First-principles data

amorphous Ga-Zn oxide (Ga:Zn = 1:5), O atom (bonded to 1 Ga and 3 Zn; 3.45 Å from the defect) at an O vacancy holding two H (charge 0; as two H on metals; the missing O was bonded to 4 Zn; nearest metals Zn at 2.0 Å, Zn at 2.1 Å, Zn at 2.4 Å, Zn at 2.8 Å and Zn at 2.9 Å) by HSE06 on r²SCAN geometries (remark: such values missed their lab check; a learned potential made the glass; includes a lasting rearrangement of the glass) -> quadrupole coupling C_Q of ¹⁷O -3.40 MHz
amorphous InGaZnO_x (In/Ga/Zn molar ratio 4/1/1), O atom (bonded to 4 In; 3.49 Å from the defect) at interstitial H (charge -1; as a hydroxyl; nearest metals Zn at 2.5 Å, In at 2.5 Å, In at 2.7 Å, In at 2.8 Å and In at 3.0 Å) by HSE06 on r²SCAN geometries (remark: such values missed their lab check; a learned potential made the glass; metals trap two of the electrons, and in HSE06 such forms are almost never as stable as charge +1; includes a lasting rearrangement of the glass) -> quadrupole coupling C_Q of ¹⁷O 3.07 MHz
amorphous oxide of In and Ga in the atomic ratio 2:1, O atom (bonded to 3 In and 1 Ga at 1.86 to 2.38 Å), pristine, quenched model 8 by DFT (r2SCAN) (remark: such values missed their lab check; a learned potential made the glass; the sign means little, as η is near 1) -> quadrupole coupling C_Q of ¹⁷O 2.24 MHz, field-gradient asymmetry η 0.99
amorphous In-Zn oxide (In:Zn = 1:1), O atom (bonded to 1 In and 3 Zn at 1.89 to 2.21 Å), defect-free, quenched sample 5 by HSE06 on r²SCAN geometries (remark: such values missed their lab check; a learned potential made the glass) -> quadrupole coupling C_Q of ¹⁷O 2.53 MHz
amorphous oxide of In and Ga in the atomic ratio 1:1, O atom (bonded to 3 In and 1 Ga; 3.70 Å from the defect) at an O vacancy (charge 0; the missing O was bonded to 3 In and 1 Ga; nearest metals In at 1.6 Å, In at 2.0 Å, Ga at 2.4 Å, In at 2.4 Å and In at 3.7 Å) by HSE06 on r²SCAN geometries (remark: such values missed their lab check; a learned potential made the glass; the sign means little, as η is near 1) -> quadrupole coupling C_Q of ¹⁷O 2.46 MHz
amorphous oxide of Ga and Zn in the atomic ratio 2:1, O atom (bonded to 1 Ga and 2 Zn at 1.84 to 1.96 Å), pristine, quenched model 5 by HSE06 on r²SCAN geometries (remark: such values missed their lab check; a learned potential made the glass) -> quadrupole coupling C_Q of ¹⁷O 3.66 MHz
amorphous In-Ga-Zn oxide (In:Ga:Zn = 2:1:2), O atom (bonded to 2 In and 2 Zn; 3.14 Å from the defect) at an O vacancy holding one H (charge -1; as H on metal; the missing O was bonded to 3 In and 1 Ga; nearest metals Ga at 1.8 Å, In at 2.2 Å, In at 2.4 Å, In at 2.5 Å and Ga at 3.4 Å) by DFT (r2SCAN) (remark: such values missed their lab check; a learned potential made the glass; it may ionize in a larger cell; metals trap two of the electrons, and in HSE06 such forms are almost never as stable as charge +1; the sign means little, as η is near 1) -> quadrupole coupling C_Q of ¹⁷O -1.84 MHz, field-gradient asymmetry η 1
amorphous oxide of Ga and Zn in the atomic ratio 1:1, O atom (bonded to 1 Ga and 3 Zn; 2.93 Å from the defect) at an O vacancy holding one H (charge +1; as H on metal; the missing O was bonded to 1 Ga and 3 Zn; nearest metals Ga at 1.9 Å, Zn at 2.1 Å, Zn at 2.7 Å, Ga at 2.8 Å and Zn at 3.1 Å) by HSE06 on r²SCAN geometries (remark: such values missed their lab check; a learned potential made the glass) -> quadrupole coupling C_Q of ¹⁷O 3.56 MHz
amorphous In-Zn oxide (In:Zn = 1:5), O atom (bonded to 1 In and 3 Zn; 3.39 Å from the defect) at interstitial H (charge -1; as H on metal; nearest metals Zn at 1.6 Å, Zn at 1.7 Å, Zn at 2.4 Å, Zn at 2.5 Å and In at 3.1 Å) by LAK on r²SCAN geometries (remark: such values missed their lab check; a learned potential made the glass; usually not the lowest form at this charge; the sign means little, as η is near 1) -> quadrupole coupling C_Q of ¹⁷O 1.63 MHz
amorphous InGaZnO_x (In/Ga/Zn molar ratio 2/1/3), O atom (bonded to 4 Zn; 3.28 Å from the defect) at an O vacancy holding one H (charge -1; as H on metal; the missing O was bonded to 2 In and 2 Zn; nearest metals In at 2.2 Å, In at 2.3 Å, Zn at 2.4 Å, Ga at 2.9 Å and Zn at 3.0 Å) by HSE06 on r²SCAN geometries (remark: such values missed their lab check; a learned potential made the glass; it may ionize in a larger cell; metals trap two of the electrons, and in HSE06 such forms are almost never as stable as charge +1) -> quadrupole coupling C_Q of ¹⁷O -2.65 MHz
amorphous In-Zn oxide (In:Zn = 5:1), O atom (bonded to 4 In; 3.90 Å from the defect) at an O vacancy (charge 0; the missing O was bonded to 3 In; nearest metals In at 1.7 Å, In at 1.8 Å, In at 2.1 Å, In at 3.5 Å and In at 3.8 Å) by HSE06 on r²SCAN geometries (remark: such values missed their lab check; a learned potential made the glass; it may ionize in a larger cell; the sign means little, as η is near 1) -> quadrupole coupling C_Q of ¹⁷O -2.32 MHz
a-In₂O₃, O atom (bonded to 4 In; 3.64 Å from the defect) at an O vacancy (charge 0; the missing O was bonded to 4 In; nearest metals In at 1.9 Å, In at 2.1 Å, In at 2.3 Å, In at 2.8 Å and In at 3.9 Å) by HSE06 on r²SCAN geometries (remark: such values missed their lab check; a learned potential made the glass; the structure isn't a minimum in HSE06; it may ionize in a larger cell) -> quadrupole coupling C_Q of ¹⁷O 2.28 MHz